First-principles data

1. InGaTe$_{2}$, 2D sheet: PET-MAD-S 1.6+D3(BJ) (machine-learned potential) lowest optical phonon at the zone centre (negative if imaginary) 36.69 cm⁻¹
2. half-Heusler hafnium nickel tin [F$\bar{4}$3m], -4.5% uniaxial strain along [111]: PBE lowest optical phonon at the zone centre (negative if imaginary) 169.0 cm⁻¹
3. AuGaAl [F$\bar{4}$3m]: PBE lowest optical phonon at the zone centre (negative if imaginary) 156.9 cm⁻¹
4. LaYAl$_{2}$O$_{6}$ [R32]: PBE lowest optical phonon at the zone centre (negative if imaginary) -83.76 cm⁻¹, mean electronic relative permittivity 4.461, long-wavelength refractive index (mean over directions) 2.112, birefringence (extraordinary less ordinary index) -0.037
5. KMgBi [P4/nmm], +2.25% shear strain between [100] and [001]: PET-OMAD-S (machine-learned potential) lowest optical phonon at the zone centre (negative if imaginary) 51.48 cm⁻¹
6. ZrNbCN [Pmm2]: PET-OMat-S (machine-learned potential) lowest optical phonon at the zone centre (negative if imaginary) 105.6 cm⁻¹
7. PbSbAsO$_{6}$ [P312], +1% biaxial strain in the (0001) plane: PBE lowest optical phonon at the zone centre (negative if imaginary) 72.95 cm⁻¹, mean electronic relative permittivity 4.603, long-wavelength refractive index (mean over directions) 2.146, birefringence (extraordinary less ordinary index) -0.059
8. In$_{2}$GaAl$_{3}$Sb$_{6}$ [P3m1]: r2SCAN lowest optical phonon at the zone centre (negative if imaginary) 26.08 cm⁻¹
9. TlVCSn [P3m1]: PET-OMat-S (machine-learned potential) lowest optical phonon at the zone centre (negative if imaginary) 32.19 cm⁻¹
10. Mo2SSe3, sheet, +4% uniaxial strain along a shortest lattice vector, other dimensions held: GFN1-xTB (tight binding) lowest optical phonon at the zone centre (negative if imaginary) 85.90 cm⁻¹
11. ZrTiPd2Sn2 [P-4m2], at 6 GPa: r2SCAN lowest optical phonon at the zone centre (negative if imaginary) 106.7 cm⁻¹
12. GeSi5C6 [P3m1], -1.5% biaxial strain in the (0001) plane: SevenNet-l3i5 (machine-learned potential) lowest optical phonon at the zone centre (negative if imaginary) 103.2 cm⁻¹
13. TiW [Cmmm], +2% biaxial strain in the (001) plane: r2SCAN lowest optical phonon at the zone centre (negative if imaginary) 147.0 cm⁻¹
14. CaF2-type nickel disilicide, +2.4% biaxial strain in the (001) plane: PBE lowest optical phonon at the zone centre (negative if imaginary) 282.8 cm⁻¹
15. La$_{3}$YFe$_{4}$O$_{12}$ [Im$\bar{3}$m]: PET-OMat-S (machine-learned potential) lowest optical phonon at the zone centre (negative if imaginary) -241.5 cm⁻¹
16. zirconia [Fm$\bar{3}$m], on the lattice of CeO2: PET-OMat-S (machine-learned potential) lowest optical phonon at the zone centre (negative if imaginary) -157.0 cm⁻¹